{"formula": "(0001)-oriented β-Si3N4 with 6.0 NH2 and 6.0 NH surface species per nm²", "case": "band of the wag of NH2 bonded to two Si (one mode per cell) at the reacting site before the step N-MoF5* + N2H4 → N-MoF4(NHNH2)* + HF (earlier: MoF6 binds at N-H and loses F as HF; one surface proton had also moved), 1.5 nm² per periodic cell", "xc": "r²SCAN+rVV10", "relative weight of the specified vibration in the band [%]": 79}
{"formula": "(-111) facet of monoclinic HfO2 hydroxylated to 2.3 terminal and 2.3 bridging OH sites per nm²", "case": "band of the bend of OH bonded to Hf (one mode per cell) at the reacting site before the step O-H* + Hf(OMe)4 → O-Hf(OMe)3* + MeOH, 1.3 nm² per periodic cell", "xc": "r²SCAN+rVV10", "relative weight of the specified vibration in the band [%]": 78}